Simulation summary

Q: What does LAK give for rhombohedral KNbO3 in R3m (-1% biaxial strain in the (0001) plane)?
A: The theoretical lowest direct bandgap is 3.631 eV.